Computed values

A sheet of CrOCl was studied in DFT (PBEsol), where its mean in-plane Young's modulus of the sheet equals 133.4 N/m and its largest spin moment on one atom equals 2.376 μB.

A sheet of CoClBr was studied in DFT (PBEsol), where its mean in-plane Young's modulus of the sheet equals 20.76 N/m and its largest spin moment on one atom equals 2.425 μB.